Computed values

Q: What does r2SCAN give for orthorhombic Y2TiO5 [No. 62] (remark: without LO-TO splitting)?
A: The highest-frequency Γ mode without LO–TO splitting is 861 cm-1.

Task: estimate the r2SCAN result for orthorhombic Nb5Au2Zn [No. 25].
Answer: net magnetic moment μ 0.0 μ_B/atom

Q: What does HSE06 give for monoclinic BeGa2SiN4 [No. 7]?
A: The net magnetic moment μ is 0.0 μ_B/atom.

Q: What does r2SCAN give for 8H-SiC [No. 186]?
A: The shear modulus is 202 GPa and the elastic modulus (E) is 467 GPa.
When SiC (α, P63mc) is measured, the shear modulus is 191 GPa (ceramic, extrapolated to zero porosity). When SiC (α, hexagonal, P63mc) is measured, the Young's modulus is 480 GPa.

Task: estimate the r2SCAN result for hexagonal Li3Ga7Ge6N16 [No. 173].
Answer: formation energy from the elements -0.5 eV/atom

Q: What does r2SCAN give for cubic AlBF6 [No. 225]?
A: The net magnetic moment μ is 0.0 μ_B/atom.

Task: estimate the r2SCAN+rVV10 result for rhombohedral ZnSi7AsP [No. 160].
Answer: net magnetic moment μ 0.0 μ_B/atom

Task: estimate the r2SCAN result for a neutral lanthanum vacancy in hexagonal LaPt2B [No. 180] (La-rich regime).
Answer: formation energy 3.8 eV

Task: estimate the r2SCAN result for hexagonal MgAl2SiC3 [No. 186].
Answer: net magnetic moment μ 0.0 μ_B/atom

Q: What does HSE06 give for a neutral oxygen vacancy in trigonal Ga2Al4O9 [No. 165]?
A: The total magnetic moment difference (cell with one vacancy minus perfect cell) is 0.00 μB.

Task: estimate the r2SCAN result for antifluorite Li2O.
Answer: density ρ 2.08 g/cm³, E_hull (compound itself excluded from the hull) -734 meV atom⁻¹ and cohesive energy Ec 3.98 eV/atom
As measured, it has a density of 2.013 g/cm³ (given as specific gravity) and a cohesive energy of 3.99 eV per atom (atomization enthalpy at 298 K, from measured heats, thermochemical cycle).

Task: estimate the r2SCAN result for tetragonal Cu11As [No. 123].
Answer: density ρ 9.02 g/cm³, E_hull (compound itself excluded from the hull) 20 meV atom⁻¹, cohesive energy Ec 3.79 eV/atom and D(EF) 0.30 per eV per atom